Calculated properties

formula & symmetry & system & method & remark & result & lab value \\
\hline
Pb2Cs2STe2 & C2/m, monoclinic & neutral Pb vacancy, 28-atom cell, μi = μi(pure element) & r2SCAN+rVV10 & doubtful: it relaxed to a cell whose proportions differ from the given one's by over 8% & defect formation energy 1.10 eV & - \\
Mg2SrH6(11-20) slab & P-31m, trigonal & d_slab = 10.2 Å & r2SCAN meta-GGA & doubtful: the cells may differ in a second way, such as a distortion that only some of them made, so their differences needn't come from the stated change & surface energy σ 0.52 J/m2 & - \\
In2Al3As5 & Cm & (010) surface, 8.3 Å film & HSE06 hybrid DFT & - & IP 5.65 eV & - \\
InNi2Pu2 & P4/mbm, tetragonal & - & DFT-LDA & not the ground state & magnetic moment 2.01 μB/atom & - \\
Cs3F2Cl & P-3m1, trigonal & - & r2SCAN+D4 & - & mean atomic volume 31.2 Å3/atom & - \\
Al3N2P & Cm, monoclinic & - & DFT (PBEsol) & - & calculated gap between the highest occupied and lowest unoccupied levels 0.000 eV & - \\
Pt7Ag6 & R-3m & (10-11) surface, 4.5 Å film & HSE06 hybrid DFT & - & E_vac − EF 4.76 eV & - \\
Sn2NiLa6 & Fm-3m, cubic & substitutional Cu on the Ni site, 1 of 4 replaced & HSE06 hybrid DFT & - & N(E) within ~0.4 eV of EF 0.859 states/eV per atom & - \\
PdMgSr & - & film, in (100) orientation,, ca. 8 Å thick, outermost palladium exchanged for nickel & HISS & - & N(E) within ~0.2 eV of EF 0.361 states/eV per atom & - \\
coesite (SiO2) & C2/c & - & MS-B86bl & doubtful: it includes the strain energy of another functional's geometry & ΔEf -2.68 eV per atom & formation enthalpy = -906.31 kJ/mol (coesite, 298 K) \\
ordered GaP0.625As0.375 & P3m1, trigonal & neutral Ga vacancy (site 2 of 8), 48-atom cell, μi = μi(pure element) & DFT-LDA & doubtful: it includes the strain energy of another functional's geometry & defect formation energy 4.30 eV & - \\
W2K4OCl10 & Fmmm, orthorhombic & substitutional Br on the Cl site (3-fold site), 1 of 20 replaced & DFT (PBEsol) & doubtful: it relaxed to a cell whose proportions differ from the given one's by over 8% & N(E) within ~0.4 eV of EF 0.604 states/eV per atom & - \\
TaZr3C2N2(11-20) slab & R-3m, rhombohedral & d_slab = 8.0 Å & r2SCAN+SOC & doubtful: it includes the strain energy of another functional's geometry & surface energy σ 3.14 J/m2 & - \\
α-Ta & - & substitutional Cu, 1 of 32 replaced & DFT (PBEsol) & - & energy of substitution 0.69 eV & - \\
Al2W3Ti3C4 & P3m1, trigonal & - & r2SCAN meta-GGA & - & N(E) within ~0.4 eV of EF 0.443 states/eV per atom & - \\
MoWGe2Si2 & P4/mmm, tetragonal & neutral Mo vacancy, calculated in a cell of 24 atoms & r2SCAN+SOC & - & N(E) within ~0.4 eV of EF 0.203 states/eV per atom & - \\
Bi2Mg2NaRb & P4mm, tetragonal & substitutional Be on the Mg site, 1 of 8 replaced & r2SCAN meta-GGA & - & calculated largest gap near EF 0.587 eV; calculated gap between the highest occupied and lowest unoccupied levels 0.587 eV & - \\
Ni2Ge & P6_3/mmc, hexagonal & substitutional Bi on the Ge site, 1 of 12 replaced & HSEsol & - & N(E) within ~0.4 eV of EF 0.386 states/eV per atom & - \\
RhCr2N(11-20) slab & R3m, rhombohedral & d_slab = 6.7 Å & r2SCAN meta-GGA & - & calculated band-gap energy 0.00 eV & - \\
SnHf2SSe5 & Cm, monoclinic & 2D form, layer number N = 1 & HISS & - & IP 6.81 eV & - \\
GaIn4BAs6 & Pm, monoclinic & - & DFT (PBEsol) & - & ΔEf -0.04 eV per atom & - \\
NbOBr2 & - & substitutional vanadium on the Nb site in a sheet, 1 of 8 replaced & DFT (PBEsol) & - & IP 5.63 eV & - \\
Pb7S3Se4 & C2/m, monoclinic & substitutional Br on the S site (site 1 of 2), 1 of 9 replaced & DFT (PBEsol) & - & energy of substitution -0.01 eV & - \\
WOF3 & Cmcm, orthorhombic & 2D form, layer count 2 & rVV10 & - & E_vac − EF 5.87 eV & - \\